Computed values

rev-vdW-DF2 predicts that the band of the Si-Se stretch of SeH bonded to Si (mixed with the motion of the slab's own bonds; one mode per cell) at the reacting site after the step H2Se(g) → SeH* + H* (at the two atoms of one dimer (bare Si and bare Si)) on (2×1) Si(001) with Cl termination everywhere else (A_cell = 2.4 nm²) (remark: the product may have lower forms) has a ν̃_harm of 420 cm-1. rev-vdW-DF2 predicts that the band of the rock of CH3 bonded to C (the 2nd highest in wavenumber of 3 such; 2 modes per cell) at the reacting site after the step O-H* + Hf(NEtMe)4 → O-Hf(NEtMe)3* + HNEtMe on α-cristobalite SiO2(101) with a single-silanol density of 4.9 nm⁻² (A_cell = 1.6 nm²) (remark: such values missed their lab check in r2SCAN+rVV10; the product may have lower forms) has a harmonic vibrational frequency (intensity-weighted average) of 868 cm-1.